Crystal; Space group; System; Method; Calculated band gap [eV]; measured
ZnSe; P6_3mc, No. 186; -2.4% [11-20] uniaxial strain; HISS; 2.87; unstrained ZnSe (F-43m): band gap 2.6 eV (300 K)